compound & case & method & remark & result \\
\hline
3C-SiC:Al (F-43m, [Al] = 1.5×10²¹ cm⁻³, 3.12% of Si sites) & periodic dopants in charge state q = 0, undoped lattice parameters from r2SCAN, w/o SOC & TASK on r2SCAN geometries & not checked against measurements & shift of the valence band edge on doping (aligned at the host's cores) 0.090 eV; spectral weight kept by the valence band edge 95 %; share of the valence band edge on Al 1.8 %; shift of the conduction band edge on doping (aligned at the host's cores) 0.080 eV; spectral weight kept by the conduction band edge 99 %; share of the conduction band edge on Al 1.4 % \\
hydrogen-doped SnO$_{2}$ (space group P42/mnm) with 3.12% of the oxygen substituted (1.7×10²¹ dopant atoms/cm³) & periodic dopants in charge state q = 0, undoped lattice parameters from r2SCAN, w/o SOC & DFT (r2SCAN) & not checked against measurements & shift of the valence band edge on doping (aligned at the host's cores) -0.078 eV; spectral weight kept by the valence band edge 93 %; share of the valence band edge on H 0.0 %; shift of the conduction band edge on doping (aligned at the host's cores) 0.334 eV; spectral weight kept by the conduction band edge 90 %; share of the conduction band edge on H 3.4 % \\
3C-SiC:Te (F-43m, [Te] = 1.8×10²¹ cm⁻³, 3.7% of C sites) & periodic dopants in charge state q = 0, undoped lattice parameters from r2SCAN, w/o SOC & TASK on r2SCAN geometries & not checked against measurements; its carriers just fill a band of the ordered array, and might be free in a random alloy & shift of the valence band edge on doping (aligned at the host's cores) 0.202 eV; spectral weight kept by the valence band edge 70 %; share of the valence band edge on Te 22 %; shift of the conduction band edge on doping (aligned at the host's cores) -0.447 eV; spectral weight kept by the conduction band edge 91 %; share of the conduction band edge on Te 4.8 % \\
Ca-substituted ZnO (P63mc, Zn-site dopant fraction 6.25%, dopant concentration 2.6×10²¹ cm⁻³) & periodic dopants in charge state q = 0, undoped lattice parameters from r2SCAN, w/o SOC & LAK on r2SCAN geometries & not checked against measurements & shift of the valence band edge on doping (aligned at the host's cores) -0.008 eV; spectral weight kept by the valence band edge 89 %; share of the valence band edge on Ca 0.4 %; shift of the conduction band edge on doping (aligned at the host's cores) 0.155 eV; spectral weight kept by the conduction band edge 93 %; share of the conduction band edge on Ca 1.1 % \\
SiGe (F-43m) at a substitutional Sb doping level of 7.3×10²⁰ cm⁻³ (Si-site dopant fraction x = 3.12%) & ordered-alloy model without spin-orbit coupling, periodic arrangement of neutral dopant atoms, undoped bulk r2SCAN cell dimensions & LAK on r2SCAN geometries & not checked against measurements & shift of the valence band edge on doping (aligned at the host's cores) -0.039 eV; spectral weight kept by the valence band edge 99 %; share of the valence band edge on Sb 2.9 %; shift of the conduction band edge on doping (aligned at the host's cores) -0.058 eV; spectral weight kept by the conduction band edge 98 %; share of the conduction band edge on Sb 4.9 % \\
4H-SiC (P63mc) doped with indium to 1.0×10²¹ cm⁻³ (2.08% of the silicon sites) & ordered neutral h-site dopants, 4 C neighbors, undoped-host lattice (r2SCAN), site sym. 3m, w/o SOC & TASK on r2SCAN geometries & not checked against measurements; another form is close in energy, and other methods may prefer it & shift of the valence band edge on doping (aligned at the host's cores) 0.123 eV; spectral weight kept by the valence band edge 77 %; share of the valence band edge on In 5.4 %; shift of the conduction band edge on doping (aligned at the host's cores) 0.082 eV; spectral weight kept by the conduction band edge 97 %; share of the conduction band edge on In 1.2 % \\
SiGe (space group F-43m) doped with P to 1.5×10²¹ cm⁻³ (6.25% substitution of Si) & ordered-alloy model without spin-orbit coupling, periodic arrangement of neutral dopant atoms, undoped bulk r2SCAN cell dimensions & TASK on r2SCAN geometries & not checked against measurements & shift of the valence band edge on doping (aligned at the host's cores) -0.113 eV; spectral weight kept by the valence band edge 98 %; share of the valence band edge on P 2.8 %; shift of the conduction band edge on doping (aligned at the host's cores) -0.131 eV; spectral weight kept by the conduction band edge 96 %; share of the conduction band edge on P 7.7 % \\
F-43m 3C-SiC with 0.926% P occupancy of the Si site (4.5×10²⁰ cm⁻³) & periodic dopants in charge state q = 0, undoped lattice parameters from r2SCAN, w/o SOC & LAK on r2SCAN geometries & not checked against measurements & shift of the valence band edge on doping (aligned at the host's cores) -0.013 eV; spectral weight kept by the valence band edge 99 %; share of the valence band edge on P 0.2 %; shift of the conduction band edge on doping (aligned at the host's cores) -0.036 eV; spectral weight kept by the conduction band edge 99 %; share of the conduction band edge on P 1.7 % \\
SnO2 (P42/mnm) with F on 3.12% of the O sites (1.7×10²¹ cm⁻³) & periodic array of neutral dopants, at the undoped r2SCAN lattice, no spin-orbit coupling & HSE06 on r2SCAN geometries & not checked against measurements & shift of the valence band edge on doping (aligned at the host's cores) -0.072 eV; spectral weight kept by the valence band edge 95 %; share of the valence band edge on F 0.2 %; shift of the conduction band edge on doping (aligned at the host's cores) -0.290 eV; spectral weight kept by the conduction band edge 99 %; share of the conduction band edge on F 0.7 % \\
P42/mnm SnO$_{2}$ containing 8.6×10²⁰ F atoms/cm³ in place of 1.56% of the O atoms & periodic dopants in charge state q = 0, undoped lattice parameters from r2SCAN, w/o SOC & HSE06 on r2SCAN geometries & not checked against measurements & shift of the valence band edge on doping (aligned at the host's cores) -0.031 eV; spectral weight kept by the valence band edge 97 %; share of the valence band edge on F 0.1 %; shift of the conduction band edge on doping (aligned at the host's cores) -0.163 eV; spectral weight kept by the conduction band edge 99 %; share of the conduction band edge on F 0.4 % \\
SiGe (F-43m) at a substitutional P doping level of 3.7×10²⁰ cm⁻³ (Ge-site dopant fraction x = 1.56%) & ordered-alloy model without spin-orbit coupling, periodic arrangement of neutral dopant atoms, undoped bulk r2SCAN cell dimensions & TASK on r2SCAN geometries & not checked against measurements & shift of the valence band edge on doping (aligned at the host's cores) -0.030 eV; spectral weight kept by the valence band edge 99 %; share of the valence band edge on P 0.5 %; shift of the conduction band edge on doping (aligned at the host's cores) -0.059 eV; spectral weight kept by the conduction band edge 96 %; share of the conduction band edge on P 2.8 % \\
Sn-doped Si (Fd-3m, 2.3×10²⁰ cm⁻³, 0.463 at.% substitutional Sn) & periodic dopants in charge state q = 0, undoped lattice parameters from r2SCAN, w/o SOC & TASK on r2SCAN geometries & not checked against measurements & shift of the valence band edge on doping (aligned at the host's cores) 0.011 eV; spectral weight kept by the valence band edge 99 %; share of the valence band edge on Sn 1.4 %; shift of the conduction band edge on doping (aligned at the host's cores) 0.000 eV; spectral weight kept by the conduction band edge 100 %; share of the conduction band edge on Sn 0.7 % \\
In-doped Ge (Fd-3m, 6.8×10²⁰ cm⁻³, 1.56 at.% substitutional In) & periodically repeated neutral dopants, lattice constants fixed at the undoped r2SCAN values, no SOC, L-point conduction band edge & HSE06 on r2SCAN geometries & not checked against measurements & shift of the valence band edge on doping (aligned at the host's cores) 0.146 eV; spectral weight kept by the valence band edge 94 %; share of the valence band edge on In 3.5 %; shift of the conduction band edge on doping (aligned at the host's cores) 0.054 eV; spectral weight kept by the conduction band edge 95 %; share of the conduction band edge on In 0.5 % \\
SiGe (F-43m) at a substitutional P doping level of 7.3×10²⁰ cm⁻³ (Ge-site dopant fraction x = 3.12%) & ordered-alloy model without spin-orbit coupling, periodic arrangement of neutral dopant atoms, undoped bulk r2SCAN cell dimensions & DFT (r2SCAN) & not checked against measurements & shift of the valence band edge on doping (aligned at the host's cores) -0.060 eV; spectral weight kept by the valence band edge 98 %; share of the valence band edge on P 1.1 %; shift of the conduction band edge on doping (aligned at the host's cores) -0.071 eV; spectral weight kept by the conduction band edge 96 %; share of the conduction band edge on P 4.0 % \\
InP (F-43m) with Ge on 3.12% of the P sites (6.1×10²⁰ cm⁻³) & periodic array of neutral dopants, at the undoped r2SCAN+rVV10 lattice, no spin-orbit coupling & LAK on r2SCAN geometries & not checked against measurements & shift of the valence band edge on doping (aligned at the host's cores) 0.197 eV; spectral weight kept by the valence band edge 80 %; share of the valence band edge on Ge 12 %; shift of the conduction band edge on doping (aligned at the host's cores) 0.065 eV; spectral weight kept by the conduction band edge 98 %; share of the conduction band edge on Ge 1.0 % \\
InAs (F-43m) at a substitutional Bi doping level of 5.6×10²⁰ cm⁻³ (As-site dopant fraction x = 3.12%) & periodically repeated neutral impurity, at the pure host's r2SCAN+rVV10 lattice constants, SOC not included & DFT (r2SCAN) & not checked against measurements & shift of the valence band edge on doping (aligned at the host's cores) 0.064 eV; spectral weight kept by the valence band edge 95 %; share of the valence band edge on Bi 6.5 %; shift of the conduction band edge on doping (aligned at the host's cores) 0.021 eV; spectral weight kept by the conduction band edge 99 %; share of the conduction band edge on Bi 1.0 % \\
Nb-doped 2H-WSe$_{2}$ (P63/mmc, 12.5% of W sites substituted, 2.0×10²¹ cm⁻³) & bulk layered material, ordered neutral dopants, lattice constants fixed at pristine r2SCAN+rVV10 values, SOC neglected & TASK on r2SCAN+rVV10 geometries & not checked against measurements & shift of the valence band edge on doping (aligned at the host's cores) 0.193 eV; spectral weight kept by the valence band edge 94 %; share of the valence band edge on Nb 12 %; spin splitting of the valence band edge (minority minus majority) 0.018 eV; shift of the conduction band edge on doping (aligned at the host's cores) 0.084 eV; spectral weight kept by the conduction band edge 95 % \\
Sn-doped ZnO (P63mc, 2.08% of Zn sites substituted, 8.8×10²⁰ cm⁻³) & periodic dopants in charge state q = 0, undoped lattice parameters from r2SCAN, w/o SOC & LAK on r2SCAN geometries & not checked against measurements & shift of the valence band edge on doping (aligned at the host's cores) -0.013 eV; spectral weight kept by the valence band edge 95 %; share of the valence band edge on Sn 0.0 % \\
hexagonal SiC (4H, P6₃mc) containing 3.8×10²⁰ Sn atoms/cm³ in place of 0.781% of the C atoms & ordered neutral h-site dopants, 4 Si neighbors, undoped-host lattice (r2SCAN), site sym. 3m, w/o SOC & LAK on r2SCAN geometries & not checked against measurements; another form is close in energy, and other methods may prefer it & shift of the valence band edge on doping (aligned at the host's cores) -0.067 eV; spectral weight kept by the valence band edge 90 %; share of the valence band edge on Sn 0.6 %; shift of the conduction band edge on doping (aligned at the host's cores) -0.034 eV; spectral weight kept by the conduction band edge 93 %; share of the conduction band edge on Sn 1.7 % \\
4H-SiC (P63mc) doped with nitrogen to 1.0×10²¹ cm⁻³ (2.08% of the silicon sites) & ordered neutral h-site dopants, 4 C neighbors, undoped-host lattice (r2SCAN), site sym. 3m, w/o SOC & LAK on r2SCAN geometries & not checked against measurements; another form is close in energy, and other methods may prefer it & shift of the valence band edge on doping (aligned at the host's cores) -0.012 eV; spectral weight kept by the valence band edge 97 %; share of the valence band edge on N 0.3 %; spin splitting of the valence band edge (minority minus majority) 0.016 eV; shift of the conduction band edge on doping (aligned at the host's cores) 0.049 eV; spectral weight kept by the conduction band edge 95 % \\
Ga-doped Si (Fd-3m, 7.7×10²⁰ cm⁻³, 1.56 at.% substitutional Ga) & periodic dopants in charge state q = 0, undoped lattice parameters from r2SCAN, w/o SOC & TASK on r2SCAN geometries & not checked against measurements & shift of the valence band edge on doping (aligned at the host's cores) 0.140 eV; spectral weight kept by the valence band edge 95 %; share of the valence band edge on Ga 5.2 %; shift of the conduction band edge on doping (aligned at the host's cores) 0.065 eV; spectral weight kept by the conduction band edge 99 %; share of the conduction band edge on Ga 1.3 % \\
In-doped ZnO (P63mc, 1.39% of Zn sites substituted, 5.9×10²⁰ cm⁻³) & periodic dopants in charge state q = 0, undoped lattice parameters from r2SCAN, w/o SOC & TASK on r2SCAN geometries & not checked against measurements & shift of the valence band edge on doping (aligned at the host's cores) -0.013 eV; spectral weight kept by the valence band edge 98 %; share of the valence band edge on In 0.0 %; shift of the conduction band edge on doping (aligned at the host's cores) -0.116 eV; spectral weight kept by the conduction band edge 98 %; share of the conduction band edge on In 4.0 % \\
Zr-substituted ZnO (P63mc, Zn-site dopant fraction 2.78%, dopant concentration 1.2×10²¹ cm⁻³) & periodic dopants in charge state q = 0, undoped lattice parameters from r2SCAN, w/o SOC & LAK on r2SCAN geometries & not checked against measurements & shift of the valence band edge on doping (aligned at the host's cores) -0.001 eV; spectral weight kept by the valence band edge 82 %; share of the valence band edge on Zr 0.1 %; shift of the conduction band edge on doping (aligned at the host's cores) -0.023 eV; spectral weight kept by the conduction band edge 97 %; share of the conduction band edge on Zr 1.1 % \\
SiGe (space group F-43m) doped with In to 1.5×10²¹ cm⁻³ (6.25% substitution of Ge) & ordered-alloy model without spin-orbit coupling, periodic arrangement of neutral dopant atoms, undoped bulk r2SCAN cell dimensions & DFT (r2SCAN) & not checked against measurements & shift of the valence band edge on doping (aligned at the host's cores) 0.257 eV; spectral weight kept by the valence band edge 88 %; share of the valence band edge on In 8.4 %; shift of the conduction band edge on doping (aligned at the host's cores) 0.110 eV; spectral weight kept by the conduction band edge 97 %; share of the conduction band edge on In 3.2 % \\